First-principles data

Task: estimate the r2SCAN result for MgZrB2O6 (space group R-3, No. 148) (temperature: 600 K).
Answer: κL along a in a single 100 nm grain 4.2 W m-1 K-1, b-axis κph within one 100 nm crystallite 4.2 W m-1 K-1 and κL along c in a single 100 nm grain 2.9 W m-1 K-1

Q: What does r2SCAN give for RhMgSr2O6 (space group I4/m, No. 87) (temperature: 300 K)?
A: The κL along a in a single 100 nm grain is 2.3 W m-1 K-1, the b-axis κph within one 100 nm crystallite is 2.3 W m-1 K-1 and the κL along c in a single 100 nm grain is 2.5 W m-1 K-1.

Q: What does r2SCAN+rVV10 give for GaS (space group C2/m, No. 12) (temperature: 300 K)?
A: The κL along a in a single 100 nm grain is 2.2 W m-1 K-1, the b-axis κph within one 100 nm crystallite is 14 W m-1 K-1 and the κL along c in a single 100 nm grain is 3.1 W m-1 K-1.

Q: What does r2SCAN+rVV10 give for MoWTe2Se2 (space group P-6m2, No. 187) (temperature: 600 K)?
A: The κL along a in a single 100 nm grain is 10 W m-1 K-1, the b-axis κph within one 100 nm crystallite is 10 W m-1 K-1 and the κL along c in a single 100 nm grain is 0.40 W m-1 K-1.

Task: estimate the r2SCAN+U result for CrCaF4 (space group I4/mcm, No. 140) (temperature: 600 K).
Answer: κL along a in a single 100 nm grain 2.1 W m-1 K-1, b-axis κph within one 100 nm crystallite 2.1 W m-1 K-1 and κL along c in a single 100 nm grain 2.4 W m-1 K-1

Task: estimate the r2SCAN result for Ca5Al2P6 (space group Pbam) (at 300 K).
Answer: κL along a in a single 100 nm grain 2.8 W m-1 K-1, b-axis κph within one 100 nm crystallite 2.3 W m-1 K-1 and κL along c in a single 100 nm grain 4.5 W m-1 K-1

Q: What does r2SCAN give for BaGe(AsO4)2 (space group C2/m) (at 300 K)?
A: The κL along a in a single 100 nm grain is 1.7 W m-1 K-1, the b-axis κph within one 100 nm crystallite is 3.1 W m-1 K-1 and the κL along c in a single 100 nm grain is 1.4 W m-1 K-1.

Task: estimate the r2SCAN result for BaCuCrSe3 (space group P21/m) (at 600 K).
Answer: κL along a in a single 100 nm grain 0.62 W m-1 K-1, b-axis κph within one 100 nm crystallite 1.3 W m-1 K-1 and κL along c in a single 100 nm grain 0.73 W m-1 K-1

Q: What does r2SCAN give for AlRbF4 (space group Pmmn, No. 59) (temperature: 300 K)?
A: The κL along a in a single 100 nm grain is 3.8 W m-1 K-1, the b-axis κph within one 100 nm crystallite is 3.8 W m-1 K-1 and the κL along c in a single 100 nm grain is 1.0 W m-1 K-1.

Task: estimate the r2SCAN+rVV10 result for HfGeS4 (space group Cmc21) (at 300 K).
Answer: κL along a in a single 100 nm grain 14 W m-1 K-1, b-axis κph within one 100 nm crystallite 0.66 W m-1 K-1 and κL along c in a single 100 nm grain 2.7 W m-1 K-1

Q: What does r2SCAN+rVV10 give for InCrSe3 (space group Pnma) (at 600 K)?
A: The κL along a in a single 100 nm grain is 0.87 W m-1 K-1, the b-axis κph within one 100 nm crystallite is 3.9 W m-1 K-1 and the κL along c in a single 100 nm grain is 0.91 W m-1 K-1.

Task: estimate the r2SCAN+U result for IrCrF6 (space group R-3, No. 148) (temperature: 300 K).
Answer: κL along a in a single 100 nm grain 9.5 W m-1 K-1, b-axis κph within one 100 nm crystallite 9.5 W m-1 K-1 and κL along c in a single 100 nm grain 13 W m-1 K-1

Task: estimate the r2SCAN+rVV10 result for CrBiSe3 (space group P2_1/m, No. 11) (temperature: 600 K).
Answer: κL along a in a single 100 nm grain 1.5 W m-1 K-1, b-axis κph within one 100 nm crystallite 2.5 W m-1 K-1 and κL along c in a single 100 nm grain 0.29 W m-1 K-1

Task: estimate the r2SCAN result for Nd2O4 (space group C2/m, No. 12) (temperature: 600 K).
Answer: κL along a in a single 100 nm grain 4.5 W m-1 K-1, b-axis κph within one 100 nm crystallite 4.2 W m-1 K-1 and κL along c in a single 100 nm grain 3.1 W m-1 K-1

Task: estimate the r2SCAN+U result for PdCrSbO6 (space group P42nm) (at 300 K).
Answer: κL along a in a single 100 nm grain 14 W m-1 K-1, b-axis κph within one 100 nm crystallite 14 W m-1 K-1 and κL along c in a single 100 nm grain 18 W m-1 K-1

Q: What does r2SCAN give for Al2GaN3 (space group Cm, No. 8) (temperature: 600 K)?
A: The κL along a in a single 100 nm grain is 16 W m-1 K-1, the b-axis κph within one 100 nm crystallite is 31 W m-1 K-1 and the κL along c in a single 100 nm grain is 16 W m-1 K-1.